GGA-PBEsol run on AuSn3Sb2 (space group I4/mmm), In_Sn (next to 4 Au and 2 Sb), site fraction 1/15 finished: substitution energy E_sub = 0.1 eV
GGA-PBEsol run on ScTl2BiS4 (space group P2/m), Cd_Bi, site fraction 1/4 finished: substitution energy E_sub = 0.3 eV
N12 run on monoclinic Gd2O3 (space group C2/m), Lu_Gd (site 1 of 3), site fraction 1/12 (remark: doubtful: it includes the strain energy of another functional's geometry) finished: substitution energy E_sub = 0.0 eV
r²SCAN run on Ca2Zn4AlGe3 (space group P-4m2), Ag_Zn (site 3 of 3), site fraction 1/16 finished: substitution energy E_sub = 0.1 eV
DFT-LDA run on InAl5N4As2 (space group R3), B substituting for Al (site 2 of 3), 1 in 10 (remark: doubtful: it includes the strain energy of another functional's geometry) finished: substitution energy E_sub = 2.8 eV
BEEF-vdW run on 6H-BaRuO3, Lu_Ba (site 2 of 2), site fraction 1/6 (remark: doubtful: it includes the strain energy of another functional's geometry) finished: substitution energy E_sub = -0.2 eV
PET-OMat-S (machine-learned potential) run on Cu2HgGeS2Se2 (space group Fmm2), In_Hg, site fraction 1/4 finished: substitution energy E_sub = -0.4 eV
rMS-RPBEl run on HfTaNb2S8, Te_S (next to 2 Nb and 1 Ta) in a sheet, site fraction 1/24 (remark: doubtful: it includes the strain energy of another functional's geometry) finished: substitution energy E_sub = 0.8 eV